Ge dangling bond back-bonded to three O atoms near the GeO₂/Ge(111) interface, 5.9 Å deep in a-GeO₂, measured from interface 2 / r2SCAN (remark: one site in one model; its depth differs with its charge; the same calculation in HSE06 missed its lab check) / effective Hubbard correlation energy U of the defect at charge 0: 0.09 eV
interstitial C near the interface of nitrided SiO2 on 4H-SiC(11-20), 0.9 Å into the 4H-SiC from interface 2, bonded to 1 O at charge +2, bonded to 1 N + 3 Si at charge -2 / HISS (remark: one site in one model; includes a wider rearrangement of the stack; the same calculation in HSE06 missed its lab check) / effective Hubbard correlation energy U of the defect at charge -1: 0.46 eV
interstitial O in amorphous Ga-Zn oxide (Ga:Zn = 1:5), at a site where it rests at charge 0 as a peroxide ion, with O bonded to Zn at 2.02 Å, Zn at 2.03 Å, Zn at 2.10 Å, and O bonded to Zn at 1.96 Å, Zn at 2.16 Å / HISS (remark: a learned potential made the glass; not checked against measurements, and a related check on crystals missed; a single hole may be bound too weakly; one site in one model; a lower form exists; includes a lasting rearrangement of the glass) / U_eff: -1.33 eV
a Ge vacancy near the interface of HfO2/SiO2 on Si0.75Ge0.25(001) strained to Si, 1.7 Å into the Si0.75Ge0.25 from interface 4, the lower (001) face of Si0.75Ge0.25 against SiO2, at a site bonded to 4 Si / HISS (remark: one site in one model; the defect moves or rebonds away from this site; includes a wider rearrangement of the stack; its rebonding leaves an atom further out short of a bond; not converged with the cell's size; the same calculation in HSE06 missed its lab check) / effective Hubbard correlation energy U of the defect at charge +1: -0.63 eV
hydrogen interstitial close to the amorphous La₂O₃/amorphous SiO₂ interface, z = 2.8 Å into a-La₂O₃ (z = 0 at interface 1), bonding neighbors: q = +1, 1 La + 1 O, and q = -1, 4 La / HISS (remark: one site in one model; the H stays a proton, with its electrons on the stack's own atoms; not converged with the cell's size; its depth differs with its charge; the same calculation in HSE06 missed its lab check) / effective Hubbard correlation energy U of the defect at charge 0: -1.81 eV
Zn-on-Hf substitutional defect near the amorphous HfO₂/amorphous InGa₃Zn₂O₈ heterointerface, d = 1.7 Å from interface 1 into a-HfO₂, local coordination 6 × O / r2SCAN (remark: one site in one model; involves a charge at which the stack's own anions bond to each other; not converged with the cell's size; the same calculation in HSE06 missed its lab check) / effective Hubbard correlation energy U of the defect at charge -1: -0.64 eV
near-interface O vacancy in a-Al₂O₃/β-Ga₂O₃(2̄01), 6.0 Å into β-Ga₂O₃ from interface 1, site bonded to 4 Ga / r2SCAN (remark: one site in one model; the same calculation in HSE06 missed its lab check) / effective Hubbard correlation energy U of the defect at charge +1: -0.61 eV
hydrogen interstitial close to the amorphous Al₂O₃/amorphous SiO₂ interface, z = 4.3 Å into a-SiO₂ (z = 0 at interface 2), nearest bonded atoms 1 O at q = +1 and 1 Si at q = -1 / TASK (remark: one site in one model; its rebonding leaves an atom further out short of a bond; the H stays a proton, with its electrons on the stack's own atoms; its depth differs with its charge; the same calculation in HSE06 missed its lab check) / effective Hubbard correlation energy U of the defect at charge 0: -0.82 eV
N on O's site near the interface of amorphous Al2O3 on amorphous InGaZnO4, 1.4 Å into the amorphous Al2O3 from interface 2, at a site bonded to 3 Al / TASK (remark: one site in one model; the same calculation in HSE06 missed its lab check) / effective Hubbard correlation energy U of the defect at charge 0: 1.72 eV
a Ga vacancy near the interface of pseudomorphic Al0.25Ga0.75N on GaN(0001), 3.6 Å into the GaN from interface 1, the Ga face, (0001), of GaN against Al0.25Ga0.75N, at a site bonded to 4 N / TASK (remark: one site in one model; the defect moves or rebonds away from this site; includes a wider rearrangement of the stack; the same calculation in HSE06 missed its lab check) / effective Hubbard correlation energy U of the defect at charge +3: 1.27 eV
V_O defect in the interface region of HfO₂ on GaN(0001), 0.8 Å into amorphous HfO₂ from interface 1 (Ga face, (0001), of GaN), site bonded to 1 Ga + 2 Hf / TASK (remark: one site in one model; includes a wider rearrangement of the stack; not converged with the cell's size; the same calculation in HSE06 missed its lab check) / effective Hubbard correlation energy U of the defect at charge 0: 2.32 eV / effective Hubbard correlation energy U of the defect at charge -1: 0.14 eV
H_i near the HfO₂/GaAs(001) interface with Ga termination, 0.1 Å into the GaAs from interface 2, the lower cation-terminated (001) face of GaAs against HfO2, bonded to 1 O at charge +1, bonded to 1 Ga + 1 Hf at charge -1 / TASK (remark: one site in one model; the H stays a proton, with its electrons on the stack's own atoms; the same calculation in HSE06 missed its lab check) / effective Hubbard correlation energy U of the defect at charge 0: -0.47 eV
N-on-O substitutional defect near the amorphous SiO₂/amorphous InGaZnO₄ heterointerface, d = 5.5 Å from interface 1 into a-SiO₂, local coordination 2 × Si / HISS (remark: one site in one model; the same calculation in HSE06 missed its lab check) / effective Hubbard correlation energy U of the defect at charge 0: 2.23 eV
interstitial O in the Al₂O₃/Ge(001) interface region, 0.1 Å into the amorphous Al2O3 from interface 2, the lower (001) face of Ge against Al2O3, bonded to 1 Al + 2 Ge at charge 0, bonded to 2 Ge at charge -2 / HSE06 (remark: one site in one model; includes a wider rearrangement of the stack; its rebonding leaves an atom further out short of a bond; the defect moves or rebonds away from this site; not converged with the cell's size; this method missed its lab check) / effective Hubbard correlation energy U of the defect at charge -1: -1.45 eV
Ga_As near the Al₂O₃/cation-terminated In₀.₅Ga₀.₅As(001) interface, 0.7 Å in from the Al₂O₃-covered, cation-terminated bottom (001) surface of In₀.₅Ga₀.₅As, interface 2, site coordinated to 2 Ga and 2 In / r2SCAN (remark: one site in one model; includes a wider rearrangement of the stack; the defect moves or rebonds away from this site; not converged with the cell's size; its depth differs with its charge; the same calculation in HSE06 missed its lab check) / effective Hubbard correlation energy U of the defect at charge 0: 0.69 eV
O_i defect in amorphous In-Ga-Zn oxide, cation ratio In:Ga:Zn = 1:4:1, site hosting a peroxo group at defect charge 0, one O having Ga and In neighbors at 1.94 and 2.22 Å respectively, its partner two Ga at 1.93 and 2.27 Å / HISS (remark: a learned potential made the glass; not checked against measurements, and a related check on crystals missed; a single hole may be bound too weakly; one site in one model; a lower form of another sort isn't counted) / U_eff: -0.25 eV
Si-on-Hf substitutional defect near the amorphous HfO₂/amorphous In₃GaZn₂O₈ heterointerface, d = 0.2 Å from interface 1 into a-In₃GaZn₂O₈, local coordination 6 × O / r2SCAN (remark: one site in one model; includes a wider rearrangement of the stack; involves a charge at which the stack's own anions bond to each other; not converged with the cell's size; the same calculation in HSE06 missed its lab check) / effective Hubbard correlation energy U of the defect at charge +1: -0.86 eV
Ge on Hf's site near the interface of monoclinic HfO2(001) on amorphous SiO2, 0.5 Å into the monoclinic HfO2 from interface 2, at a site bonded to 7 O / HSE06 (remark: one site in one model; includes a wider rearrangement of the stack; involves a charge at which the stack's own anions bond to each other; this method missed its lab check) / effective Hubbard correlation energy U of the defect at charge +1: -1.15 eV
N_O in amorphous Ga-Zn oxide (Ga:Zn = 1:2), O site with Ga–O = 1.85 Å and Zn–O = 2.01, 2.01, 2.10 Å before defect formation / HISS (remark: a learned potential made the glass; not checked against measurements, and a related check on crystals missed; a single hole may be bound too weakly; one site in one model; may include the glass's own relaxation) / U_eff: -0.12 eV
oxygen interstitial close to the amorphous ZrO₂/amorphous Al₂O₃ interface, site in a-ZrO₂ at 5.3 Å from interface no. 1, coordinated by 3 Zr in the +2 state and by 3 Zr in the -2 state / TASK (remark: one site in one model; the defect moves or rebonds away from this site; not converged with the cell's size; its depth differs with its charge; the same calculation in HSE06 missed its lab check) / effective Hubbard correlation energy U of the defect at charge +1: -0.22 eV
H at an interstitial site near the interface between (001)-oriented bixbyite In₂O₃ and an amorphous Al₂O₃ overlayer, z = 1.2 Å into a-Al₂O₃ (z = 0 at interface 1), nearest bonded atoms 1 O at q = +1 and 2 In at q = -1 / HSE06 (remark: one site in one model; its depth differs with its charge; this method missed its lab check) / effective Hubbard correlation energy U of the defect at charge 0: -4.05 eV
interstitial O near the interface of amorphous HfO2 on amorphous InGaZnO4, 1.1 Å into the amorphous HfO2 from interface 2, bonded to 1 Hf + 1 O + 1 Zn at charge +2, bonded to 3 Hf at charge -2 / TASK (remark: one site in one model; its depth differs with its charge; the same calculation in HSE06 missed its lab check) / effective Hubbard correlation energy U of the defect at charge +1: -0.67 eV / effective Hubbard correlation energy U of the defect at charge 0: 2.00 eV
Ga at the As site near the interface of pseudomorphic In₀.₅Ga₀.₅As on an InP(001) substrate, at a depth of 3.8 Å in the In₀.₅Ga₀.₅As from interface 1, with 2 Ga + 2 In as nearest neighbors / r2SCAN (remark: one site in one model; the same calculation in HSE06 missed its lab check) / effective Hubbard correlation energy U of the defect at charge 0: 0.38 eV / effective Hubbard correlation energy U of the defect at charge -1: 0.34 eV
In on Hf's site near the interface of amorphous HfO2 on amorphous In2O3, 0.4 Å into the amorphous HfO2 from interface 1, at a site bonded to 6 O / HSE06 (remark: one site in one model; involves a charge at which the stack's own anions bond to each other; not converged with the cell's size; this method missed its lab check) / effective Hubbard correlation energy U of the defect at charge 0: -0.70 eV